DFT results

Task: estimate the GW (G0W0@r²SCAN) result for CsRbInBiI6 (F-43m).
Answer: computed band gap 1.1 eV

Task: estimate the r2SCAN result for a neutral missing Zr atom (14-fold site) in hexagonal Zr-Mn-Sn compound Zr₆MnSn₂ (#189) (27 atoms per supercell) (remark: doubtful: the result may have an error that comes from the set-up or the analysis).
Answer: avg. 1NN radial relaxation around the defect (+ outward, − inward) -0.205 Å

Task: estimate the HISS result for a Ge atom occupying a Si lattice site in rhombohedral calcium palladium silicide Ca₂Pd₃Si (#166) (x_Ge = 25%).
Answer: electronic density of states near the Fermi level (within about 0.4 eV) 0.209 states/eV per atom

Q: What does HISS give for the (110) surface of Fe2HfF8 (I-42m) (10.4 Å film)?
A: The E_vac − E_CBM is 3.0 eV.

Q: What does vdW-DF2 give for a (110) film of Sr-Mg-La-In compound SrMgLaIn (approximately 14 Å thick)?
A: The electronic density of states near the Fermi level (within about 0.2 eV) is 0.972 states/eV per atom.

Task: estimate the LDA result for a neutral Pt interstitial in monoclinic Pt₆Ir₂GeSi₇ (#6) (32-atom supercell, referenced to the pure elements) (remark: doubtful: it includes the strain energy of another functional's geometry).
Answer: ΔE_f 1.5 eV

Task: estimate the r2SCAN result for a Sn atom occupying a Ga lattice site in GaMo₂C MAX phase (1/8 substitution).
Answer: electronic density of states near the Fermi level (within about 0.4 eV) 0.570 states/eV per atom

Task: estimate the r²SCAN+SOC result for the (001) orthorhombic niobium boride Nb₂B₃ surface (#63) (7.8 Å thick film).
Answer: work function Φ 4.1 eV

Task: estimate the PET-MAD-S 1.6 (machine-learned potential) result for the (010) monoclinic Ti-W compound Ti₄W surface (#11) (6.9 Å thick film).
Answer: specific surface energy 2.3 J/m²

Q: What does r2SCAN give for a neutral missing In atom (site 5 of 7) in orthorhombic In₇N₂PAs₄ (#44) (28 atoms per supercell) (remark: doubtful)?
A: The net magnetic moment of the simulation cell (spin only) is 0.469 Bohr magnetons and the maximum local spin moment is 0.121 Bohr magnetons.

Task: estimate the HSE06 result for a (10-10) film of Co-Pd compound CoPd (around 9 Å thick, {211} surface in the parent cubic setting, substitutional Pt on the outermost Pd sites).
Answer: electronic density of states near the Fermi level (within about 0.2 eV) 0.365 states/eV per atom, spin polarisation near the Fermi level -39.68 % and maximum local spin moment 2.270 Bohr magnetons

Q: What does sX-LDA give for monoclinic ordered Hf₀.₅Ti₀.₅Se₂ (#7)?
A: The computed band gap is 0.8 eV.

Q: What does HSE06@PBE give for tetragonal germania?
A: The computed minimum vertical band gap is 3.541 eV.
In experiments on it, the band gap is 4.68 eV (rutile).

Q: What does rVV10 give for monoclinic ordered SnSe₁.₅Te₀.₅ (#6) (remark: doubtful: it relaxed to a cell whose proportions differ from the given one's by over 8%)?
A: The electronic density of states near the Fermi level (within about 0.4 eV) is 0.424 states/eV per atom.

Q: What does EAM (force field) give for the (0001) rhombohedral Ti-Ta-Mo compound Ti₂TaMo₂ surface (#166) (13.9 Å thick film)?
A: The specific surface energy is 1.7 J/m².

Task: estimate the HSE06 result for Sn5Te6 (C2/m).
Answer: electronic density of states near the Fermi level (within about 0.4 eV) 0.450 states/eV per atom